With DFT (PBEsol), we obtain for zirconium-doped, cation-deficient Al0.75Sc0.25N, hexagonal BN-like polymorph with planarity enforced, 6.25% dopant and 2.08% compensating vacancies on cation sites (clamped to the wurtzite phase's (0001) plane at -1% biaxial strain, one quasi-random Al32Sc12Zr3N48 cell) (remark: not checked against measurements) an energy above the wurtzite film of 213.5 meV per formula unit.
Calculations on layered hexagonal (held flat) GaN with Ca on 8.33% of the cation sites and Zr on 8.33% of the cation sites (clamped to the wurtzite phase's (0001) plane at 0% biaxial strain, one quasi-random Ga40Ca4Zr4N48 cell) with HSE06 on r2SCAN+rVV10 geometries (remark: not checked against measurements) yield an energy above the wurtzite film of 439.2 meV per formula unit.
With HSE06 on r2SCAN+rVV10 geometries, we obtain for zinc and silicon co-doped GaN, hexagonal BN-like polymorph with planarity enforced, 16.7% and 16.7% of cation sites respectively (clamped to the wurtzite phase's (0001) plane at -2% biaxial strain, one quasi-random Ga32Zn8Si8N48 cell) (remark: not checked against measurements) an energy above the wurtzite film of 637.3 meV per formula unit.
Calculations on silicon-doped, cation-deficient Al0.75Sc0.25N, hexagonal BN-like polymorph with planarity enforced, 6.25% dopant and 2.08% compensating vacancies on cation sites (clamped to the wurtzite phase's (0001) plane at +2% biaxial strain, one quasi-random Al32Sc12Si3N48 cell) with DFT (r2SCAN) (remark: not checked against measurements) yield an energy above the wurtzite film of 180.3 meV per formula unit.
With HSE06 on r2SCAN+rVV10 geometries, we obtain for layered hexagonal AlN (held flat) where O fills 6.25% of the anion sites and compensating vacancies fill 2.08% of the cation sites (clamped to the wurtzite phase's (0001) plane at -2% biaxial strain, Al47N45O3 cell) (remark: not checked against measurements) an energy above the wurtzite film of 562.1 meV per formula unit.
With DFT (r2SCAN), we obtain for zinc and titanium co-doped GaN, hexagonal BN-like polymorph with planarity enforced, 8.33% and 8.33% of cation sites respectively (clamped to the wurtzite phase's (0001) plane at 0% biaxial strain, one quasi-random Ga40Zn4Ti4N48 cell) (remark: not checked against measurements) an energy above the wurtzite film of 463.0 meV per formula unit.
Calculations on layered hexagonal (held flat) GaN with Zn on 8.33% of the cation sites and Hf on 8.33% of the cation sites (clamped to the wurtzite phase's (0001) plane at -2% biaxial strain, one quasi-random Ga40Zn4Hf4N48 cell) with DFT (r2SCAN) (remark: not checked against measurements) yield an energy above the wurtzite film of 543.8 meV per formula unit.
Calculations on layered hexagonal (held flat) GaN with In on 8.33% of the cation sites (clamped to the wurtzite phase's (0001) plane at 0% biaxial strain, one quasi-random Ga44In4N48 cell) with DFT-LDA (remark: not checked against measurements) yield an energy above the wurtzite film of 570.0 meV per formula unit.
Calculations on magnesium and titanium co-doped AlN, hexagonal BN-like polymorph with planarity enforced, 8.33% and 8.33% of cation sites respectively (clamped to the wurtzite phase's (0001) plane at -1% biaxial strain, one quasi-random Al40Mg4Ti4N48 cell) with r2SCAN+rVV10 (remark: not checked against measurements) yield an energy above the wurtzite film of 395.0 meV per formula unit.
Calculations on layered hexagonal (held flat) AlN with Mg on 8.33% of the cation sites and Hf on 8.33% of the cation sites (clamped to the wurtzite phase's (0001) plane at -3% biaxial strain, one quasi-random Al40Mg4Hf4N48 cell) with HSE06 on r2SCAN+rVV10 geometries (remark: not checked against measurements) yield an energy above the wurtzite film of 556.9 meV per formula unit.
With DFT-LDA, we obtain for magnesium and zirconium co-doped AlN, hexagonal BN-like polymorph with planarity enforced, 16.7% and 16.7% of cation sites respectively (clamped to the wurtzite phase's (0001) plane at -2% biaxial strain, one quasi-random Al32Mg8Zr8N48 cell) (remark: not checked against measurements) an energy above the wurtzite film of 361.5 meV per formula unit.
With DFT (r2SCAN), we obtain for magnesium and silicon co-doped AlN, hexagonal BN-like polymorph with planarity enforced, 16.7% and 16.7% of cation sites respectively (clamped to the wurtzite phase's (0001) plane at -3% biaxial strain, one quasi-random Al32Mg8Si8N48 cell) (remark: not checked against measurements) an energy above the wurtzite film of 638.8 meV per formula unit.
Calculations on GaN, layered hexagonal, buckling suppressed by constraint, Lu dopant on 33.3% of cation sites (clamped to the wurtzite phase's (0001) plane at -3% biaxial strain, one quasi-random Ga32Lu16N48 cell) with DFT-LDA (remark: not checked against measurements) yield an energy above the wurtzite film of 465.4 meV per formula unit.
With DFT-LDA, we obtain for zirconium-doped, cation-deficient AlN, hexagonal BN-like polymorph with planarity enforced, 6.25% dopant and 2.08% compensating vacancies on cation sites (clamped to the wurtzite phase's (0001) plane at -2% biaxial strain, one quasi-random Al44Zr3N48 cell) (remark: not checked against measurements) an energy above the wurtzite film of 442.4 meV per formula unit.
Calculations on ZnO, layered hexagonal, buckling suppressed by constraint, Be dopant on 25% of cation sites (clamped to the wurtzite phase's (0001) plane at +2% biaxial strain, one quasi-random Zn36Be12O48 cell) with DFT (PBEsol) (remark: not checked against measurements) yield an energy above the wurtzite film of 181.3 meV per formula unit.